We ran r2SCAN+rVV10 on demicheleite-(Cl) (bismuth sulfochloride) and found that its frequency of the lowest-lying optical mode is 27 cm⁻¹ and its frequency of the highest optical mode at the Γ point (LO–TO splitting included) is 310 cm⁻¹. When the Li-Sr-Mg compound LiSr$_{2}$Mg$_{3}$ in P6$_{3}$/mmc, #194 is calculated with DFT-r2SCAN, the V/N is 31.6 A^3/atom. When K$_{3}$Sb$_{7}$ (potassium antimonide) in R3m, #160 is calculated with r2SCAN+rVV10, the mass density is 4.28 g/cm^3, the energy above the convex hull of competing phases is 53 meV per atom and the energy of cohesion is 2.53 eV/atom. We ran DFT-PBEsol on RbBe$_{2}$F$_{5}$ (rubidium beryllium fluoride) in P31m, #157 and found that its magnetic moment per atom is 0.00 μ_B/atom.